DFT results

Calculations on Hf2TiSi5As(0 0 1) surface (space group No. 59) with r2SCAN (remark: on (001), nearest to As) yield a dissociative adsorption barrier of gas-phase H2 (r2SCAN) of 0.95 eV, a r2SCAN saddle-point energy for H2 dissociation of 0.95 eV and an adsorption energy ΔE_ads of H2 dissociated into neighboring fragments, calculated with r2SCAN of -0.37 eV.

Calculations on TaSiSb(0 0 1) surface (space group No. 129) with r2SCAN yield a dissociative adsorption barrier of gas-phase H2 (r2SCAN) of 1.07 eV, a r2SCAN saddle-point energy for H2 dissociation of 1.07 eV and an adsorption energy ΔE_ads of H2 dissociated into neighboring fragments, calculated with r2SCAN of 0.64 eV.

With r2SCAN, we obtain for the (001) surface of ZrTiGeSi3 (space group Pmma) (remark: on (001), nearest to Ge) a dissociative adsorption barrier of gas-phase H2 (r2SCAN) of 0.83 eV, a r2SCAN saddle-point energy for H2 dissociation of 0.83 eV and an adsorption energy ΔE_ads of H2 dissociated into neighboring fragments, calculated with r2SCAN of -0.07 eV.

With r2SCAN, we obtain for ScZrSb(0 0 1) surface (space group No. 139) a dissociative adsorption barrier of gas-phase H2 (r2SCAN) of 0.66 eV, a DFT-r2SCAN reaction barrier for H2 dissociation from the adsorbed molecular precursor of 0.84 eV, a r2SCAN saddle-point energy for H2 dissociation of 0.66 eV, a r2SCAN-calculated energy of nondissociative adsorption of H2 of -0.17 eV and an adsorption energy ΔE_ads of H2 dissociated into neighboring fragments, calculated with r2SCAN of 0.24 eV.